First-principles data

Within r²SCAN ΔSCF, a Ga atom (neighbours O at 1.83, 1.83 and 1.86 Å; H at 1.67 Å; nearest metal In at 3.03 Å; 1.67 Å from the defect) at an O vacancy holding two H (charge +2; as one H on metal and a hydroxyl; the missing O was bonded to 2 In, 1 Ga and 1 Zn; nearest metals Ga at 1.7 Å, Zn at 2.0 Å, In at 2.6 Å, In at 2.9 Å and Ga at 3.1 Å) in amorphous InGaZnO4 of low density (5.53 g/cm³) (remark: not checked against measurements; a learned potential made the glass; without the cell's charged background, about 0.2 eV higher per unit of positive charge) is found to have a ΔE_B(Ga 2p) with respect to the pristine-film Ga average of 0.57 eV.

Within HSE06 ΔSCF on r²SCAN geometries, Al substituting for Ga complexed with an O interstitial in β-gallia (charge -2, on the Ga site with 6 O at 1.94 to 2.08 Å, atom: Ga with 5 O at 1.85 to 2.06 Å, 2.1 Å from the defect) (remark: such values missed their lab check, which had only other elements) is found to have a Ga 2p core-level shift relative to the same site in the perfect crystal of -1.04 eV and a Ga 2p XPS chemical shift vs. the mean of all gallium sites in the defect-free crystal of -0.99 eV.

A Ga atom (with a share of the trapped electrons; neighbours O at 1.91, 1.92 and 1.96 Å; nearest metal Ga at 2.57 Å; 1.44 Å from the defect) at an O vacancy (charge 0; the missing O was bonded to 3 Ga; nearest metals Ga at 1.4 Å, Ga at 1.5 Å, Ga at 2.3 Å, Ga at 2.7 Å and Ga at 3.4 Å) in amorphous In-Ga-O with In:Ga = 1:5 was studied in LAK ΔSCF on r²SCAN geometries (remark: not checked against measurements; a learned potential made the glass; includes a lasting rearrangement of the glass), where its ΔE_B(Ga 2p) with respect to the pristine-film Ga average equals 0.01 eV.

Within HSE06 ΔSCF on r²SCAN geometries, a Ga atom (neighbours O at 1.89, 1.91, 1.92, 1.94 and 2.20 Å; nearest metal Ga at 3.00 Å; 2.07 Å from the defect) at an O vacancy (charge +2; the missing O was bonded to 1 In and 2 Ga; nearest metals Ga at 2.1 Å, Ga at 2.3 Å, Ga at 2.5 Å, In at 2.9 Å and Ga at 2.9 Å) in amorphous In-Ga-Zn oxide (In:Ga:Zn = 1:4:1) (remark: not checked against measurements; a learned potential made the glass; without the cell's charged background, about 0.2 eV higher per unit of positive charge) is found to have a ΔE_B(Ga 2p) with respect to the pristine-film Ga average of 0.81 eV.

Within LAK ΔSCF on r²SCAN geometries, a Ga atom (neighbours O at 1.80, 1.84, 1.85 and 1.88 Å; nearest metal In at 3.01 Å) in amorphous In-Ga-Zn oxide (In:Ga:Zn = 1:3:2) (defect-free, quenched sample 5) (remark: not checked against measurements; a learned potential made the glass) is found to have a ΔE_B(Ga 2p) with respect to the pristine-film Ga average of 0.06 eV.

A Ga atom (with a share of the trapped electrons; neighbours O at 1.84, 1.93 and 1.95 Å; nearest metal Zn at 2.34 Å; 1.53 Å from the defect) at an O vacancy (charge 0; the missing O was bonded to 1 Ga and 2 Zn; nearest metals Ga at 1.5 Å, Zn at 1.6 Å, Zn at 2.6 Å, Ga at 2.9 Å and Zn at 3.7 Å) in amorphous In-Ga-Zn oxide (In:Ga:Zn = 1:3:6) was studied in HSE06 ΔSCF on r²SCAN geometries (remark: not checked against measurements; a learned potential made the glass; includes a lasting rearrangement of the glass), where its ΔE_B(Ga 2p) with respect to the pristine-film Ga average equals -0.98 eV.

A Ga atom (neighbours O at 1.81, 1.83 and 1.90 Å; H at 1.59 Å; nearest metal Ga at 3.07 Å; 1.59 Å from the defect) at interstitial H (charge -1; as H on metal; nearest metals Ga at 1.6 Å, In at 2.2 Å, Ga at 3.0 Å, Zn at 3.0 Å and Ga at 3.3 Å) in amorphous In-Ga-Zn oxide (In:Ga:Zn = 2:3:1) was studied in LAK ΔSCF on r²SCAN geometries (remark: not checked against measurements; a learned potential made the glass; usually not the lowest form at this charge; includes a lasting rearrangement of the glass; without the cell's charged background, about 0.2 eV higher per unit of positive charge), where its ΔE_B(Ga 2p) with respect to the pristine-film Ga average equals -0.32 eV.

A Ga atom (with a share of the trapped electrons; neighbours O at 1.87, 1.87 and 1.96 Å; nearest metal Ga at 2.50 Å; 1.51 Å from the defect) at an O vacancy (charge 0; the missing O was bonded to 3 Ga; nearest metals Ga at 1.5 Å, Ga at 1.7 Å, Ga at 2.5 Å, In at 3.0 Å and Ga at 3.3 Å) in amorphous In-Ga-O with In:Ga = 1:1 was studied in r²SCAN ΔSCF (remark: not checked against measurements; a learned potential made the glass), where its ΔE_B(Ga 2p) with respect to the pristine-film Ga average equals -0.48 eV.

A Ga atom (neighbours O at 1.82, 1.82 and 1.88 Å; H at 1.64 Å; nearest metal Zn at 2.80 Å; 1.64 Å from the defect) at an O vacancy holding two H (charge 0; as two H on metals; the missing O was bonded to 2 Ga and 1 Zn; nearest metals Ga at 1.8 Å, Zn at 2.0 Å, Zn at 2.5 Å, Zn at 2.6 Å and Zn at 3.5 Å) in amorphous Ga-Zn-O with Ga:Zn = 1:2 was studied in r²SCAN ΔSCF (remark: not checked against measurements; a learned potential made the glass; includes a lasting rearrangement of the glass), where its ΔE_B(Ga 2p) with respect to the pristine-film Ga average equals -0.17 eV.

Within r²SCAN ΔSCF, a Ga atom (neighbours O at 1.86, 1.87, 1.89 and 1.91 Å; nearest metal Ga at 2.85 Å; 2.8 Å from the defect) at interstitial H (charge +1; as a hydroxyl; nearest metals Ga at 2.4 Å, Zn at 2.5 Å, Ga at 2.5 Å, Ga at 2.8 Å and In at 2.9 Å) in amorphous In-Ga-Zn-O (In:Ga:Zn = 2:2:1) (remark: not checked against measurements; a learned potential made the glass; includes a lasting rearrangement of the glass; without the cell's charged background, about 0.2 eV higher per unit of positive charge) is found to have a ΔE_B(Ga 2p) with respect to the pristine-film Ga average of -0.11 eV.

Within HSE06 ΔSCF on r²SCAN geometries, a Ga atom (neighbours O at 1.88, 1.93, 1.93 and 2.14 Å; H at 1.55 Å; nearest metal Ga at 2.88 Å; 1.55 Å from the defect) at an O vacancy holding one H (charge -1; as H on metal; the missing O was bonded to 3 Ga; nearest metals Ga at 1.6 Å, Ga at 1.8 Å, Ga at 2.1 Å, Ga at 3.4 Å and Ga at 3.4 Å) in amorphous Ga-Zn-O with Ga:Zn = 5:1 (remark: not checked against measurements; a learned potential made the glass; metals trap two of the electrons, and in HSE06 such forms are almost never as stable as charge +1; without the cell's charged background, about 0.2 eV higher per unit of positive charge) is found to have a ΔE_B(Ga 2p) with respect to the pristine-film Ga average of -0.82 eV.

Within r²SCAN ΔSCF, P substituting for N complexed with an interstitial H atom in wurtzite gallium mononitride (space group P63mc, no. 186) (charge -1, atom: Ga with 1 H at 1.63 Å, 3 N at 1.99 to 2.00 Å and 1 P at 2.25 Å, 1.6 Å from the defect) (remark: such values missed their lab check, which had only other elements) is found to have a Ga 2p core-electron binding energy shift (ΔCEBE) relative to the pristine lattice of -1.07 eV, a Ga 2p BE shift due to initial-state effects, relative to the perfect lattice of -0.80 eV and a core-hole screening component of the gallium 2p XPS chemical shift vs. the defect-free crystal of -0.27 eV.